Sr2Pb3O8 in C2/m, on the lattice of Sr2Sn3O8 / HSE06 / computed band gap: 2.9 eV
CaMg2La in Fm-3m / GW (G₀W₀@PBEsol) / computed band gap: 0.0 eV
Ba4Pd in Pm-3m, on the lattice of Ba4Ni / LDA / computed band gap: 0.0 eV
SnS in P63/mmc, at 1.5 GPa / HSE06 / computed band gap: 0.0 eV [measured: SnS (herzenbergite, Pnma) at ambient pressure: band gap = 1.1 eV (indirect)]